DFT results

[HSE06 hybrid DFT] monoclinic HfO2 in P21/c, vacancy of O next to interstitial H, in its lowest form at each charge (remark: the supercell may bias an open shell's anisotropy; not checked against measurements): slope of defect formation energy vs. (001) biaxial tensile strain, charge state -2, Fermi level at VBM = -151 meV/%, ∂E_form/∂ε for [100] uniaxial loading with free lateral relaxation, tensile strain positive, charge -2, Fermi energy at the VBM = -106 meV/%
[HSE06 hybrid DFT] β-trisilicon tetranitride, Rh interstitial (Rh_i), lowest-energy configuration for each charge state (remark: the supercell may bias an open shell's anisotropy; not checked against measurements): slope of the defect formation energy versus biaxial strain in the (001) plane (tensile positive) for charge state 0 = -49 meV/%, strain derivative of the defect formation energy for uniaxial stress along [100] (tensile strain positive), charge state 0, minimum over defect orientations = -47 meV/%, maximum ∂E_form/∂ε over orientations, uniaxial tension along [100] with lateral relaxation, charge state 0 = 21 meV/%